Simulation summary

- the gas-phase dissociative ionization e⁻ + Co(CO)(NO)(NMe3) → Co(NO)(NMe3) + CO⁺ + 2 e⁻: B2GP-PLYP-D3(BJ)//ωB97X-D3(BJ) (remark: not checked against measurements) thermochemical threshold energy at 0 K 14.99 eV
- gas-phase dissociative electron attachment e⁻ + FeCpH(CO) → FeCpH⁻ + CO: CCSD(T)//ωB97X-D3(BJ) (remark: not checked against measurements; some of this molecule's thresholds have a large triples correction) thermochemical threshold energy at 0 K 0.30 eV
- gas-phase ion-pair formation e⁻ + La(NH2)(NMe2)2 → La(NMe2)2⁺ + NH2⁻ + e⁻: CCSD(T)//ωB97X-D3(BJ) (remark: not checked against measurements) thermochemical threshold energy at 0 K 7.83 eV
- gas-phase dissociative electron attachment e⁻ + Co(EtCp)F → Co(EtCp)⁻ + F: PBE0-D3(BJ)//ωB97X-D3(BJ) (remark: not checked against measurements) thermochemical threshold energy at 0 K 4.55 eV
- ZrCl$_{3}$⁻ formation through loss of neutral NCO in DEA to gaseous ZrCl$_{3}$(NCO): CCSD(T)//ωB97X-D3(BJ) (remark: not checked against measurements; a ground state's spin is unsure) thermochemical threshold energy at 0 K 3.61 eV
- gas-phase dissociative ionization e⁻ + Cu(acac)(PMe3) → Cu(PMe3)⁺ + acac + 2 e⁻, acac: acetylacetonato: PBE0-D3(BJ)//ωB97X-D3(BJ) (remark: not checked against measurements) thermochemical threshold energy at 0 K 9.34 eV
- gas-phase ion-pair formation e⁻ + HfCl2(NMe2)2 → HfCl2(NMe2)⁻ + NMe2⁺ (rearranged) + e⁻: PBE0-D3(BJ)//ωB97X-D3(BJ) (remark: not checked against measurements) thermochemical threshold energy at 0 K 9.18 eV
- gas-phase dissociative electron attachment e⁻ + SbMe2(NEtMe) → SbMe2⁻ + NEtMe: B2GP-PLYP-D3(BJ)//ωB97X-D3(BJ) (remark: not checked against measurements) thermochemical threshold energy at 0 K 1.43 eV
- gas-phase dissociative ionization e⁻ + YPhCl2 → YCl2⁺ + Ph + 2 e⁻: CCSD(T)//ωB97X-D3(BJ) (remark: not checked against measurements) thermochemical threshold energy at 0 K 10.16 eV
- the gas-phase ion-pair formation e⁻ + W(CO)3(N2) → W(CO)3⁻ + N2⁺ + e⁻: CCSD(T)//ωB97X-D3(BJ) (remark: not checked against measurements) thermochemical threshold energy at 0 K 14.59 eV
- the gas-phase dissociative ionization e⁻ + SiH(NiPr2) → Si(NiPr2)⁺ + H + 2 e⁻: CCSD(T)//ωB97X-D3(BJ) (remark: not checked against measurements) thermochemical threshold energy at 0 K 9.12 eV
- gas-phase dissociative ionization e⁻ + Hf(CF3)(NMe2)3 → Hf(CF3)(NMe2)2⁺ (rearranged) + NMe2 + 2 e⁻: r²SCAN-D4//ωB97X-D3(BJ) (remark: not checked against measurements) thermochemical threshold energy at 0 K 8.26 eV
- gas-phase dissociative electron attachment e⁻ + PCl2(OtBu) → PCl(OtBu)⁻ + Cl: CCSD(T)//ωB97X-D3(BJ) (remark: not checked against measurements) thermochemical threshold energy at 0 K 2.30 eV
- gas-phase dissociative electron attachment e⁻ + MoCpMe(CO) → MoCp(CO)⁻ + CH3: CCSD(T)//ωB97X-D3(BJ) (remark: not checked against measurements; some of this molecule's thresholds have a large triples correction; a ground state's spin is unsure) thermochemical threshold energy at 0 K 1.60 eV
- gas-phase ion-pair formation e⁻ + PMe2(tBu) → PMe2⁻ + tBu⁺ + e⁻: CCSD(T)//ωB97X-D3(BJ) (remark: not checked against measurements) thermochemical threshold energy at 0 K 9.05 eV
- the gas-phase ion-pair formation e⁻ + CoCp(CO)(CNMe) → CoCp(CNMe)⁻ + CO⁺ + e⁻, CNMe: methyl isocyanide: r²SCAN-D4//ωB97X-D3(BJ) (remark: not checked against measurements; the double hybrid and the other functionals disagree) thermochemical threshold energy at 0 K 15.07 eV
- gas-phase dissociative ionization e⁻ + CrO2H(OiPr) → CrO2H⁺ (rearranged) + OiPr + 2 e⁻: CCSD(T)//ωB97X-D3(BJ) (remark: not checked against measurements; some of this molecule's thresholds have a large triples correction; spin-contaminated) thermochemical threshold energy at 0 K 11.75 eV
- the gas-phase dissociative electron attachment e⁻ + Se(NHMe)(NEtMe) → Se(NHMe) + NEtMe⁻: ωB97M-V//ωB97X-D3(BJ) (remark: not checked against measurements) thermochemical threshold energy at 0 K 1.25 eV
- PH$_{2}$⁻ formation by dissociative electron attachment to gas-phase PH$_{2}$(hmds), with neutral hmds as co-fragment, hmds: bis(trimethylsilyl)amido: r²SCAN-D4//ωB97X-D3(BJ) (remark: not checked against measurements) thermochemical threshold energy at 0 K 1.93 eV
- gas-phase dissociative ionization e⁻ + MoO2(NMe2)2 → MoO2(NMe2) + NMe2⁺ (rearranged) + 2 e⁻: PBE0-D3(BJ)//ωB97X-D3(BJ) (remark: not checked against measurements) thermochemical threshold energy at 0 K 9.18 eV
- gas-phase dissociative ionization e⁻ + AsMe2(OSiMe3) → AsMe2⁺ + OSiMe3 + 2 e⁻: ωB97M-V//ωB97X-D3(BJ) (remark: not checked against measurements) thermochemical threshold energy at 0 K 11.50 eV
- gas-phase dissociative electron attachment e⁻ + BCl2(hfac) → BCl2⁻ + hfac, hfac: hexafluoroacetylacetonato: ωB97M-V//ωB97X-D3(BJ) (remark: not checked against measurements) thermochemical threshold energy at 0 K 4.13 eV
- gas-phase dissociative electron attachment e⁻ + TeMe(OtBu) → Te(OtBu)⁻ + CH3: PBE0-D3(BJ)//ωB97X-D3(BJ) (remark: not checked against measurements) thermochemical threshold energy at 0 K 0.43 eV
- gas-phase dissociative electron attachment e⁻ + Mo(allyl)2 → Mo(allyl) + allyl⁻: CCSD(T)//ωB97X-D3(BJ) (remark: not checked against measurements; a ground state's spin is unsure) thermochemical threshold energy at 0 K 2.81 eV
- the gas-phase dissociative ionization e⁻ + Si(nBu)Cl3 → SiCl3 + nBu⁺ (rearranged) + 2 e⁻: CCSD(T)//ωB97X-D3(BJ) (remark: not checked against measurements) thermochemical threshold energy at 0 K 11.09 eV
- the gas-phase dissociative ionization e⁻ + SbCl3(py) → SbCl3 + pyridine⁺ + 2 e⁻, py: pyridine: PBE0-D3(BJ)//ωB97X-D3(BJ) (remark: not checked against measurements) thermochemical threshold energy at 0 K 9.48 eV
- gas-phase dissociative ionization e⁻ + LaCl2(OEt) → LaCl2⁺ + OEt + 2 e⁻: B2GP-PLYP-D3(BJ)//ωB97X-D3(BJ) (remark: not checked against measurements; a structure keeps a stray imaginary mode) thermochemical threshold energy at 0 K 10.91 eV
- the gas-phase dissociative ionization e⁻ + W(CO)4(thf) → W(CO)3(thf)⁺ + CO + 2 e⁻, thf: tetrahydrofuran: ωB97M-V//ωB97X-D3(BJ) (remark: not checked against measurements; far from the other functionals) thermochemical threshold energy at 0 K 8.36 eV
- the gas-phase dissociative ionization e⁻ + RhCp(CO)(thf) → Rh(CO)(thf) + Cp⁺ + 2 e⁻, thf: tetrahydrofuran: B2GP-PLYP-D3(BJ)//ωB97X-D3(BJ) (remark: not checked against measurements) thermochemical threshold energy at 0 K 11.26 eV
- gas-phase dissociative electron attachment e⁻ + Zr(SiH3)(NMe2)3 → Zr(NMe2)3 + SiH3⁻: PBE0-D3(BJ)//ωB97X-D3(BJ) (remark: not checked against measurements) thermochemical threshold energy at 0 K 1.51 eV
- gas-phase ion-pair formation e⁻ + Mo(CO)(PMe3) → Mo(PMe3)⁻ (as loosely held pieces) + CO⁺ + e⁻: CCSD(T)//ωB97X-D3(BJ) (remark: not checked against measurements; some of this molecule's thresholds have a large triples correction) thermochemical threshold energy at 0 K 15.14 eV
- gas-phase dissociative electron attachment e⁻ + VH(NHMe)3 → VH(NHMe)2⁻ + NHMe: CCSD(T)//ωB97X-D3(BJ) (remark: not checked against measurements; a large triples correction) thermochemical threshold energy at 0 K 2.78 eV